Formula & Space group & Case & Theory & Remark & Result \\
\hline
Ta-doped Rh(111)/bilayer graphene coincidence interface & - & one solute atom per 0.81 nm², matched at 13:16 surface cells, rotated by 13.9°, graphene strained by -1.6% and -1.6% & RPBE+D4 & the same calculation in r2SCAN missed its lab check; an idealized interface, with no sites tried inside the graphene; its dispersion energy is unsure; its electronic state is unsure & Rice-Wang ΔW_sep per solute, solute retained on the cleaved Rh surface (< 0 embrittling) 0.13 eV \\
trigonal Ni2Al3 & P-3m1, trigonal & S interstitial defect (S_i), most stable site, S takes a site of Ni and pushes that atom out, S next to 7 Al, host Ni displaced off the lattice sites & DFT-r2SCAN & - & shortest S-Al interatomic distance 2.18 angstrom; S offset from the closest perfect-lattice Ni position (a vacancy) 0.56 angstrom \\
substitutional Al on the Hf site paired with one oxygen vacancy at the head-to-tail 90° (011) domain wall in Pca2₁ HfO2 & - & a twin that exchanges b and c, by the operation (a,c,b), charge +1, defect at (0.5, 0, 0.5) and (0.25, -0.25, 0.75) of the non-polar parent's cell, 3-fold O site, one defect per 74 Å² of wall, wall moving with oxygen staying in its cation tetrahedron & LDA on r2SCAN+rVV10 geometries & not checked against measurements; the periodic cell distorts the wall's potential step; the wall slides freely from some places; only estimated from the clean wall's barrier; uncorrected for its images' field, which can attract the wall & maximum cumulative energy rise as the domain wall passes the defect, easier direction 0.569 eV; overall migration barrier of the domain wall past the defect in the harder direction 1.525 eV \\
N on O's site with added H near the interface of amorphous Al2O3 on amorphous InGaZnO4 & - & 0.6 Å into the amorphous InGaZnO4 from interface 2 & HISS & one site in one model; includes a wider rearrangement of the stack; an unsure charge correction; its depth differs with its charge; the passivant doesn't stay bonded at the defect; not checked against measurements & detachment energy of hydrogen as a free atom, with the charge state staying at +5 3.35 eV; detachment energy of hydrogen as a free atom, with the charge state staying at +4 3.74 eV; energy gain on capture of a free H atom (positive if bound), Fermi level at the a-InGaZnO4 valence band maximum 5.74 eV; energy required to remove the H atom to a free atom, with the Fermi level at midgap of amorphous InGaZnO4 3.97 eV \\
α-cristobalite SiO2(101) with mixed OSiMe3/OH termination (2.4 and 2.4 nm⁻², respectively) & - & etch step (*O)Si(CH3)3 + HF(g) + HF(g) → (*O)SiF(CH3)2 + CH4(g) + HF(g) (HF replacing CH3, with a second HF as the proton's relay), 1.63 nm² cell & ωB97M-V//r2SCAN+rVV10 with a CCSD(T) cluster correction & not checked against measurements; a better way to the gas may need less & energy required to desorb both product molecules into the gas phase 0.46 eV \\
gas-phase protolysis Pt(MeCp)(CH3)2F + HF → Pt(MeCp)(CH3)F2 + CH4 & - & - & ωB97X-D3(BJ) & - & entropy of activation at 298 K and 1 bar (singlet pathway, from separated reactants) -138.4 J/(mol K); ΔE_ZPE (singlet TS minus separated reactants) -3.1 kJ/mol \\
a bilayer of α-In2Se3-type Al2Te3 (fourfold side down) on α-In2Se3-type Al2Te3 (fourfold side up) in AcBbA CbBaC stacking & - & sites lettered from the bottom, anions in capitals & HSE06 on r2SCAN+rVV10 geometries & not checked against measurements & calculated bandgap 1.35 eV \\
polar orthorhombic (Pca21) ZrO2 with Mg on 6.25% of the cation sites and W on 6.25% of the cation sites & - & stress-free, one quasi-random Zr28Mg2W2O64 cell & DFT-HSE06 & not checked against measurements & calculated bandgap (counting any defect levels) 4.18 eV \\
hydroxylated α-Al2O3(0001), with 15.3 bridging OH per nm² & - & reaction O-H* + SiMe(NMe2)3 → O-SiMe(NMe2)2* + HNMe2 (first ligand exchange), 1.37 nm² cell & r2SCAN+rVV10 & - & product bond length r(Si–O) for the newly formed bond 1.64 angstrom \\
amorphous Ga-Zn-O with Ga:Zn = 1:2 & - & Ga atom (neighbours O at 1.85, 1.87 and 1.91 Å; H at 1.58 Å; nearest metal Zn at 2.96 Å; 1.58 Å from the defect) at an O vacancy holding two H (charge +2; as one H on metal and a hydroxyl; the missing O was bonded to 1 Ga and 3 Zn; nearest metals Ga at 1.7 Å, Zn at 2.3 Å, Zn at 2.8 Å, Zn at 3.0 Å and Zn at 3.4 Å) & HSE06 ΔSCF on r2SCAN geometries & not checked against measurements; a learned potential made the glass; without the cell's charged background, about 0.2 eV higher per unit of positive charge & Ga 2p chemical shift in binding energy, referenced to the average of all Ga sites in the defect-free film -0.04 eV \\
amorphous In-Zn-O with In:Zn = 1:2 & - & In atom (bonded to 6 O; 3.61 Å from the defect) at an O vacancy with two H 4.1 and 4.2 Å away (charge 0; as two H on metals; the missing O was bonded to 4 In; the metals nearest to the vacant site are In at 2.3 Å, In at 2.6 Å, In at 2.6 Å, In at 2.8 Å and Zn at 3.0 Å) & DFT-r2SCAN & not checked against measurements; a learned potential made the glass; with the core hole its sign may differ & In 1s binding energy shift in the initial-state approximation, relative to the In mean in the pristine film -0.39 eV; initial-state In 1s core-level binding energy shift relative to the same atom in the defect-free structure -0.27 eV \\
monoclinic Ga2O3 & - & O-Sn pair (O_i–Sn_Ga), charge 0, spin 1/2, on the Ga site with 6 O at a mean 2.00 Å, about C1 symmetry, nucleus: O with 3 Ga at 1.84 to 1.93 Å, 2.15 Å from the atom with the most spin & DFT-HSE06 & this charge is never the stable one & ¹⁷O HFC principal value A_ii (lowest in magnitude) -26.9 MHz; intermediate-magnitude principal value of the ¹⁷O hyperfine tensor -27.7 MHz; largest-magnitude principal value of the ¹⁷O hyperfine tensor -116 MHz; core correction A_1c to the ¹⁷O Fermi-contact hyperfine coupling 24.6 MHz \\
bare (100) surface of TiN & - & ordered monolayer of the phosphonic acid C12H24F3O3P (R-PO(OH)2 → RPO3H* + ½ H2, R = 12,12,12-trifluorododecyl), 3.2 molecules per nm², 2 per cell & r2SCAN+rVV10 on rev-vdW-DF2 geometries & not checked against measurements & reaction energy per molecule relative to the uncoated surface and gas-phase molecules (negative = favorable) -4.31 eV; work function Φ of the uncoated substrate 2.79 eV \\
gaseous AlF2I & - & name: difluoroiodoaluminium & binary-encounter-Bethe (BEB) theory on G0W0 levels//ωB97X-D3(BJ) & this method missed its lab check & peak total electron-impact ionisation cross-section 9.36 Å² \\
H-terminated Si(100)-(2×1) with one H per dimer atom & - & reaction Si-H* + PO(OMe)3 → Si-PO(OMe)2* + MeOH (ligand exchange on a hydrogen-ended surface), 1.18 nm² cell & HSE06-D3(BJ)//r2SCAN+rVV10 & its k-points omit Γ, so the gap may be too wide & calculated pre-reaction bandgap of the thin slab with surface states included 2.12 eV; highest occupied level of the slab relative to the vacuum level before the reaction -5.50 eV; pre-reaction slab LUMO (vs. vacuum) -3.38 eV; calculated thin-slab E_g at the TS including surface states 2.11 eV; calculated thin-slab band gap including surface states after the reaction and removal of any gaseous product 2.12 eV; E_HOMO (slab, vs. vacuum, after reaction, any gas product removed) -5.18 eV \\
a shorted capacitor of polar (Pca21) HfO2 (001) between W(110) electrodes & - & 8 cation planes thick, bcc W strained to fit the film, abrupt single-domain model, polarization counted from cubic fluorite, with 1 O removed for each outermost cation at its top interface, polarized away from the top interface & RPBE on r2SCAN+rVV10 geometries & not checked against measurements & electron barrier shift ΔΦ_e at the upper interface (nonstoichiometric minus stoichiometric) -0.15 eV \\
gaseous InH2(OMe) & - & name: dihydrido(methoxo)indium & G0W0@ωB97X-D3(BJ)//ωB97X-D3(BJ) & not checked against measurements & binding energy of occupied level 2, counted from the highest, with levels of like energy grouped 10.1 eV; binding energy of occupied level 3, counted from the highest, with levels of like energy grouped 11.2 eV; binding energy of occupied level 4, counted from the highest, with levels of like energy grouped 13.2 eV; binding energy of occupied level 5, counted from the highest, with levels of like energy grouped 14.6 eV; binding energy of occupied level 6, counted from the highest, with levels of like energy grouped 14.9 eV; binding energy of occupied level 7, counted from the highest, with levels of like energy grouped 15.7 eV \\
SiO2/Si(001) & - & O atom (bonded to 1 Si at 1.59 Å and 1 Sb at 1.92 Å with an angle of 170°; bonded to the added Sb; 3.8 Å into the amorphous SiO2 from the interface) at a Si dangling bond (backed by three O) with Sb in place of the Si (charge 0; 3.0 Å into the amorphous SiO2 from the interface) in a stack & HSE06 ΔSCF & atoms' shifts narrowly missed their lab check; one small model of the interface & O 1s binding energy shift relative to the average inside the defect-free amorphous SiO2 -1.09 eV \\
o-Hf0.5Zr0.5O2(100)/a-SiO2 heterostructure & - & O vacancy with added H (charge +1; 0.8 Å into the orthorhombic Hf0.5Zr0.5O2 from the interface; nearest its centre are H at 0.0 Å, Zr at 2.0 Å and Hf at 2.0 Å) in a stack & PBEsol on HSE06 geometries & atoms' shifts narrowly missed their lab check; one small model of the interface; the alloy is an ordered stand-in & initial-state O 1s binding energy shift due to the defect, for a single atom 2.8 Å from the defect centre 0.32 eV; initial-state O 1s core-electron binding energy shift (ΔCEBE) induced by the defect on one atom lying 3.0 Å from its centre, the lower in value of 2 classes at that radius 0.17 eV; defect-induced ΔE_B(O 1s) (initial state, averaged over 2 atoms 3.0 Å from the defect center, higher of 2 distinct values there) 0.35 eV; initial-state Si 2p binding energy shift due to the defect, for a single atom 3.0 Å from the defect centre 0.30 eV; initial-state Si 2p binding energy shift due to the defect, for a single atom 3.1 Å from the defect centre 0.24 eV; initial-state O 1s binding energy shift due to the defect, for a single atom 3.1 Å from the defect centre 0.28 eV \\
Pt in place of one Ni atom 3.3 Å below the Ni/Si-terminated NiSi(010) surface & - & axes b < a < c & RPBE on rescaled rev-vdW-DF2 geometries & the same calculation in rev-vdW-DF2 missed its lab check on pure metals & E_f(Pt_Ni) vs. solid Pt and FM bulk Ni -0.27 eV; solute segregation energy (zero at the corresponding site 5.0 Å deep, negative where this site is more stable) -0.01 eV \\
zinc blende Zn0.67Mg0.33O with uncompensated vacancies on 4.17% of the O sites & - & stress-free, one quasi-random Zn32Mg16O46 cell & r2SCAN+rVV10 & - & effective coordination number of Zn 3.7; d_mean(Zn), bond length 1.972 angstrom; effective coordination number of Mg 4.0; d_mean(Mg), bond length 1.957 angstrom; effective coordination number of O 4.0; d_mean(O), bond length 1.966 angstrom \\
6-atom magnesium nucleus on the clean ZrN(100) surface & - & unreacted with the surface & r2SCAN+rVV10 & this method missed its lab check; a larger cell may hold a lower, longer shape; the program warned about an electronic state & heaped or upright minus flat-lying energy difference 1.39 eV \\
cubic Pt & Fm-3m, cubic & unsupported (111) film with a thickness of 0.68 nm, made, 3 atomic layers, with 7.5 N atoms/nm² adsorbed in an ordered layer on the top face, 300 K, current along [1-21] & PBEsol + non-self-consistent spin-orbit coupling & not checked against measurements & ballistic electrical conductance per unit width with a rigid -0.2 eV shift of the Fermi level 8.73 G₀/nm; ballistic electrical conductance per unit width with a rigid -0.1 eV shift of the Fermi level 8.49 G₀/nm; ballistic electrical conductance per unit width with a rigid +0.1 eV shift of the Fermi level 8.27 G₀/nm; ballistic electrical conductance per unit width with a rigid +0.2 eV shift of the Fermi level 8.13 G₀/nm \\
bare rutile TiO2(110) & - & O atom (in OH; bonded to H, and to Ti of the surface) of the adsorbed product of the step H2O → OH* + H* (H2O dissociates at a bond to H), coverage 0.87 per nm² & HSE06 ΔSCF on r2SCAN+rVV10 geometries & not checked against measurements; the product may have lower forms & O 1s binding energy shift relative to O bonded to 2 H in gas-phase H2O -2.79 eV \\
aqueous reaction Sc(OH)2(H2O)-OSi(OH)3 + F⁻ (Sc–O cleavage, Sc silicate cluster model) & - & 3 further explicit waters, etchant at 1 mol/L, a path on which the metal first binds the new group & ωB97M-V/C-PCM//B3LYP-D4 & this method missed its lab check; the metal has fewer neighbors than in many solids, so may react far more easily than its film; the metal may hold too few waters; ωB97M-V's barriers on metals are below measured ones; forms with a further bridge, which can be much lower, were left out & free energy of activation ΔG_act (25 °C, max. rise from reactants or any prior minimum) 45.6 kJ/mol; decadic logarithm of the Eyring–Polanyi rate per bond in s⁻¹ at 25 °C with etchant at 1 mol dm⁻³ 4.8 \\
orthorhombic RhSi & Pnma, orthorhombic & Si-site Ga (GaSi) & RPBE on r2SCAN geometries & not checked against measurements & dissolution energy of Ga with elemental bulk Ga and Si as reference states 0.65 eV \\
lone O ad-atom on Al(110) & - & - & r2SCAN+rVV10 & not checked against measurements & adatom binding energy relative to the free atom (negative = bound) -7.164 eV \\
cubic diamond (C) & - & Ga substitutional (GaC), charge 0, spin 1/2, about C3v symmetry, nucleus: Ga with 4 C at 1.78 to 1.86 Å, part of the defect, 1.86 Å from the atom with the most spin & DD-PBE0 on HSE06 geometries & the isotropic part lacks core polarization & ⁶⁹Ga isotropic hyperfine coupling -130 MHz; anisotropic part (A∥ − a_iso)/2 of the ⁶⁹Ga hyperfine interaction 73.5 MHz \\
aqueous Zr–N bond cleavage by HF and H3O⁺ in the ZrF3-NH2 cluster model of an oxidized zirconium nitride surface & - & 3 further explicit waters, etchant at 1 mol/L, its parts already together, a path on which the metal first binds the new group & r2SCAN-D4/SMD//B3LYP-D4 & this method missed its lab check; the metal has fewer neighbors than in many solids, so may react far more easily than its film; the metal may hold too few waters; ωB97M-V's barriers on metals are below measured ones & free energy of activation ΔG_act (25 °C, max. rise from reactants or any prior minimum) 50.8 kJ/mol; common logarithm of the transition-state theory (TST) rate per bond per second with 1 molar pre-associated etchant at 25 °C 3.9 \\
antipolar orthorhombic (Pbca) Hf0.5Zr0.5O2 with Ga on 12.5% of the cation sites and compensating vacancies on 3.12% of the O sites & - & clamped to the polar phase's (111) plane at -2% biaxial strain, in its own lowest orientation, one quasi-random Hf14Zr14Ga4O62 cell & r2SCAN+rVV10 & - & effective coordination number of Ga 5.4; d_mean(Ga), bond length 1.985 angstrom; effective coordination number of Hf 6.5; d_mean(Hf), bond length 2.107 angstrom; effective coordination number of Zr 6.7; d_mean(Zr), bond length 2.134 angstrom \\
zinc blende GaP & - & Ga-site Pt (PtGa), net spin 0 μB at charge -1 and 1 μB at charge -2 & DD-r2SCAN & the spin is unsure; a lower electronic state was found; such values missed their lab check & relaxation energy in charge state -1, from the equilibrium geometry of charge state -2 0.29 eV; Huang–Rhys factor S for relaxation in charge state -1 from the geometry of charge state -2 20; ħω_eff, charge state q = -1, along the -1/-2 configuration coordinate 13 meV; relaxation energy in charge state -2, from the equilibrium geometry of charge state -1 0.21 eV; Huang–Rhys factor S for relaxation in charge state -2 from the geometry of charge state -1 18; ħω_eff, charge state q = -2, along the -1/-2 configuration coordinate 11 meV \\
amorphous In-Ga-O with In:Ga = 1:2 & - & In atom (bonded to 5 O; 3.91 Å from the defect) at an O vacancy (charge +2; the missing O was bonded to 1 In and 2 Ga; nearest metals Ga at 1.8 Å, In at 2.1 Å, Ga at 2.6 Å, Ga at 3.2 Å and In at 3.3 Å) & DFT-r2SCAN & not checked against measurements; a learned potential made the glass; includes a lasting rearrangement of the glass; without the cell's charged background, about 0.2 eV higher per unit of positive charge; with the core hole its sign may differ & In 1s binding energy shift in the initial-state approximation, relative to the In mean in the pristine film 0.06 eV; initial-state In 1s core-level binding energy shift relative to the same atom in the defect-free structure 0.19 eV \\